Within PET-MAD-S 1.6 (machine-learned potential), TiAg3 in Imm2 is found to have a bulk modulus of 101 GPa.